Simulation summary

| compound | symmetry | system | theory | result |
|---|---|---|---|---|
| WLiAgO₄ | I-4, no. 82 | - | G0W0+BSE | exciton binding energy (lowest direct state) 1.376 eV; first bright exciton energy EX 4.251 eV; refractive index n at 589 nm with electron-hole interaction 1.864 |
| Co₇RuTa₄ | P2/m, no. 10 | - | PBEsol+DMFT | largest persistent d-electron local moment in the paramagnet 0.270 Bohr magnetons; maximum instantaneous local moment of a d shell 1.512 Bohr magnetons; ratio of the quasiparticle effective mass to the band mass 1.352 |
| ordered Mg₀.₅Hg₀.₅SnO₃ | R3, no. 146 | - | HSE06 | ρ 7.548 g/cm³; mean nearest-neighbour (NN) spacing 2.069 Å; lattice constant a 5.417 Å; unit-cell edge length c 14.50 Å; average Hg-site bond length (6 nearest neighbors) 2.456 Å |
| C₁₈H₁₂N₆NiS₄ | P-1, no. 2 | at 1 GPa | r2SCAN+D3(BJ) | calculated band gap 1.20 eV |